Simulation summary

Compound  Case  Functional  Remark  Zr 3d5/2 core-level binding energy (CLBE, from the surface's pre-adsorption vacuum level, aligned to one measured peak) [eV]
hydroxylated monoclinic ZrO2 (-111) facet with 4.5 μ-OH groups per nm²  surface Zr atom (bonded to 8 O; 1.9 Å below the adsorbate-free surface's top heavy atom) beside reacted SiH2Cl2 (split into SiH2 (on O) and 2 × Cl (on Zr)), surface coverage 0.75 nm⁻²  r2SCAN ΔSCF on r2SCAN+rVV10 geometries  its lab check passed, but had no case like this; its calibration, in a metal, may not carry over; other products may be lower; less sure for a transition metal in a compound  186.19